{"compound": "GaBi2", "space_group": "I4/mmm", "system": "(100) surface, d_slab = 9.3 Å", "method": "LDA", "electron work function [eV]": 4.36}